[r²SCAN] Mg4LaY (F-43m), ε_biax = -4.5% in the (110) plane: density = 3.514 g/cm³, mean distance to the nearest neighbour = 3.115 Å, shortest distance from Mg to its first shell of neighbours = 2.921 Å, longest distance from Mg to its first shell of neighbours = 3.169 Å, strain normal to the (110) plane = 3.361 %
[PBEsol] La2GaNiO6 (R-3): density = 7.336 g/cm³, mean distance to the nearest neighbour = 2.035 Å, lattice constant a = 5.483 Å, lattice constant c = 13.10 Å, mean distance from the Ga site to its 6 nearest neighbours = 1.963 Å
[r²SCAN] HgCd4S2Te3 (R3m): density = 5.850 g/cm³, mean distance to the nearest neighbour = 2.664 Å, lattice constant a = 4.447 Å, lattice constant c = 54.55 Å, mean distance from the Cd site to its 4 nearest neighbours = 2.713 Å
[r²SCAN] BaPd2Sn (R-3m): density = 7.493 g/cm³, mean distance to the nearest neighbour = 2.853 Å, lattice constant a = 4.633 Å, lattice constant c = 16.77 Å, mean distance from the Pd site to its 6 nearest neighbours = 2.776 Å
[r²SCAN] rock-salt magnesium sulphide: density = 2.671 g/cm³, mean distance to the nearest neighbour = 2.597 Å, lattice constant a = 5.194 Å, shortest distance from Mg to another atom = 2.597 Å [measured: density 2.68 g/cm³ (cubic, 298 K), a = 5.2 Å (cubic, 298 K)]
[r²SCAN] ScSbSe3 (P21/m): density = 4.727 g/cm³, mean distance to the nearest neighbour = 2.682 Å, lattice constant a = 6.685 Å, lattice constant b = 3.933 Å, lattice constant c = 11.25 Å, β of the conventional cell = 106.5 °
[r²SCAN] Rh2CuV (Fm-3m): density = 10.26 g/cm³, mean distance to the nearest neighbour = 2.563 Å, lattice constant a = 5.918 Å, mean distance from the V site to its 8 nearest neighbours = 2.563 Å
[r²SCAN] MgZn3SeTe3 (R3m): density = 5.039 g/cm³, mean distance to the nearest neighbour = 2.592 Å, lattice constant a = 4.303 Å, lattice constant c = 42.07 Å, mean distance from the Zn site to its 4 nearest neighbours = 2.627 Å
[PBEsol] ordered Na0.5Li1.5S (P-4m2): density = 1.736 g/cm³, mean distance to the nearest neighbour = 2.537 Å, lattice constant a = 4.178 Å, lattice constant c = 5.914 Å, mean distance from the S site to its 8 nearest neighbours = 2.561 Å
[r²SCAN] CaInPd2 (P4/mmm): density = 8.047 g/cm³, mean distance to the nearest neighbour = 2.910 Å, mean distance from Ca to its 8 nearest neighbours = 2.910 Å, mean distance from In to its 8 nearest neighbours = 2.910 Å
[HSE06] ordered Mo0.25W0.75O3 (P4): density = 6.346 g/cm³, mean distance to the nearest neighbour = 1.798 Å, lattice constant a = 5.223 Å, lattice constant c = 8.051 Å, mean distance from W to its 5 nearest neighbours = 1.855 Å, mean distance from Mo to its 5 nearest neighbours = 1.843 Å
[r²SCAN] PtCdAg2 (P4mm): density = 12.60 g/cm³, mean distance to the nearest neighbour = 2.837 Å, lattice constant a = 2.951 Å, lattice constant c = 7.918 Å, mean distance from the Cd site to its 12 nearest neighbours = 2.912 Å
[PBEsol] Cd2ScGe (P4/mmm): density = 7.358 g/cm³, mean distance to the nearest neighbour = 2.896 Å, lattice constant a = 4.096 Å, lattice constant c = 4.607 Å, mean distance from the Cd site to its 12 nearest neighbours = 3.020 Å
[PBEsol] Bi2O2ClBr (P4mm): density = 7.962 g/cm³, mean distance to the nearest neighbour = 2.579 Å, lattice constant a = 3.894 Å, lattice constant c = 7.776 Å, mean distance from the Bi site to its 4 nearest neighbours = 2.319 Å
[r²SCAN] PtP2 (C2/c): density = 8.435 g/cm³, mean distance to the nearest neighbour = 2.256 Å, lattice constant a = 7.006 Å, lattice constant b = 5.825 Å, lattice constant c = 5.830 Å, β of the conventional cell = 121.7 ° [measured: PtP2 (Pa-3): density 9.01 g/cm³ (298 K)]
[r²SCAN] NaO3 (P21): density = 2.272 g/cm³, mean distance to the nearest neighbour = 1.598 Å, lattice constant a = 4.343 Å, lattice constant b = 4.082 Å, lattice constant c = 6.145 Å, β of the conventional cell = 107.7 °
[PBEsol] ZnGa2Se2 (R-3m): density = 4.767 g/cm³, mean distance to the nearest neighbour = 2.669 Å, lattice constant a = 3.727 Å, lattice constant c = 31.51 Å, mean distance from the Zn site to its 12 nearest neighbours = 3.647 Å
[r²SCAN] K2Na2HfTe4 (C222): density = 3.563 g/cm³, mean distance to the nearest neighbour = 3.021 Å, lattice constant a = 7.037 Å, lattice constant b = 14.97 Å, lattice constant c = 7.193 Å, mean distance from the K site to its 14 nearest neighbours = 4.276 Å
[HSE06] MgBeHg2S4 (I-42m): density = 5.398 g/cm³, mean distance to the nearest neighbour = 2.278 Å, lattice constant a = 5.596 Å, lattice constant c = 11.06 Å, mean distance from the Be site to its 4 nearest neighbours = 2.133 Å
[r²SCAN] ZrAuGa (F-43m), +0.75% [001] uniaxial strain: density = 9.654 g/cm³, mean distance to the nearest neighbour = 2.714 Å, shortest distance from Au to its first shell of neighbours = 2.714 Å, longest distance from Au to its first shell of neighbours = 2.714 Å, mean transverse strain = -0.274 %
[r²SCAN] ZnTi5 (P-6m2): density = 4.977 g/cm³, mean distance to the nearest neighbour = 2.832 Å, lattice constant a = 2.911 Å, lattice constant c = 13.85 Å, mean distance from the Zn site to its 12 nearest neighbours = 2.883 Å
[PBEsol] CsK2Au3Br6 (C2/m): density = 3.741 g/cm³, mean distance to the nearest neighbour = 2.637 Å, lattice constant a = 9.477 Å, lattice constant b = 16.36 Å, β of the conventional cell = 113.0 °, mean distance from K to its 6 nearest neighbours = 3.317 Å
[PBEsol] Fe3PbSn2 (P6/mmm) (remark: not the ground state): density = 9.597 g/cm³, mean distance to the nearest neighbour = 2.653 Å, lattice constant a = 5.297 Å, lattice constant c = 4.360 Å, mean distance from the Pb site to its 6 nearest neighbours = 2.648 Å
[PBEsol] Li2SnGeAs2 (P1): density = 4.901 g/cm³, mean distance to the nearest neighbour = 2.623 Å, lattice constant a = 3.796 Å, lattice constant b = 5.317 Å, lattice constant c = 6.927 Å, mean distance from the Li site to its 4 nearest neighbours = 2.763 Å
[r²SCAN] Ta2Al3Sn (Fmmm): density = 7.160 g/cm³, mean distance to the nearest neighbour = 2.779 Å, lattice constant a = 5.635 Å, lattice constant b = 9.511 Å, lattice constant c = 9.720 Å, mean distance from Sn to its 15 nearest neighbours = 3.503 Å
[r²SCAN] Cu3AgGe2S4Te2 (P1): density = 5.237 g/cm³, mean distance to the nearest neighbour = 2.338 Å, lattice constant a = 6.737 Å, lattice constant b = 6.783 Å, lattice constant c = 6.922 Å, mean distance from Ag to its 4 nearest neighbours = 2.596 Å
[r²SCAN] MgSc2HfO6 (R-3): density = 5.344 g/cm³, mean distance to the nearest neighbour = 2.061 Å, lattice constant a = 5.396 Å, lattice constant c = 14.37 Å, mean distance from the Sc site to its 3 nearest neighbours = 2.051 Å
[r²SCAN] Ti3Ag (Pm-3n), ε_biax = -2% in the (001) plane: density = 6.403 g/cm³, mean distance to the nearest neighbour = 2.592 Å, shortest distance from Ti to its first shell of neighbours = 2.483 Å, longest distance from Ti to its first shell of neighbours = 3.152 Å, strain normal to the (001) plane = 1.453 %
[r²SCAN] aluminum (Al) (Pm-3n): density = 2.755 g/cm³, mean distance to the nearest neighbour = 2.608 Å, lattice constant a = 5.067 Å, mean distance from the Al site to its first shell of neighbours = 2.920 Å [measured: Al (phase not stated): density 2.7 g/cm³ (4.2 K, 99.7% purity)]
[r2SCAN+rVV10] Ge2BiSbSe5 (R3m): density = 6.166 g/cm³, mean distance to the nearest neighbour = 2.744 Å, lattice constant a = 3.985 Å, lattice constant c = 51.17 Å, mean distance from the Se site to its first shell of neighbours = 2.868 Å
[r2SCAN+D3(BJ)] ZrSe2 (R3m): density = 5.418 g/cm³, mean distance to the nearest neighbour = 2.708 Å, lattice constant a = 3.690 Å, lattice constant c = 19.43 Å, mean distance from the Zr site to its 6 nearest neighbours = 2.709 Å [measured: ZrSe2 (P-3m1): density 5.47 g/cm³]
[r²SCAN] ZrRhPdPt (Pmmm): density = 13.05 g/cm³, mean distance to the nearest neighbour = 2.793 Å, lattice constant a = 3.939 Å, lattice constant b = 3.962 Å, lattice constant c = 4.042 Å, mean distance from the Pt site to its 12 nearest neighbours = 2.815 Å